Computed values

## amorphous SiO2 surface with an OH density of 4.1 nm⁻², bis(ethylcyclopentadienyl)ruthenium adsorbed on a full inhibitor layer of 2,2,6,6-tetramethyl-3,5-heptanedione (enol) (bound by Hthd + OH* → C11H19O2* + H2O; 1.4 per nm²), less one molecule per cell,, A = 1.45 nm², P = 10 Pa
transition-state theory on rev-vdW-DF2//r2SCAN+rVV10 results
remark: not checked against measurements; one patch of a glass that a learned potential made; the slab has a lower form; with estimated vibrations
log10 of the equilibrium fractional coverage by the intact molecule, ignoring reactions (250 °C): -6.3